DFT results

At the vdW-DF2 level, the tetragonal CeOBiS2(100) surface (No. 129) (8.1 Å thick film) shows a net magnetic moment μ of 0.13 μB per atom.

According to HSE06, the tetragonal NbFeNi2(100) surface (No. 139) (3.6 Å thick film) (remark: doubtful) has an electron work function of 4.19 eV.

At the SevenNet-0 (machine-learned potential) level, cubic TiRuCoAl (No. 216) shows a lowest q = 0 optical phonon frequency ν_opt (minus sign if imaginary) of 114.7 1/cm.

At the HSE06 level, the orthorhombic NbW4Mo(010) surface (No. 38) (4.7 Å thick film) shows an electron work function of 3.85 eV.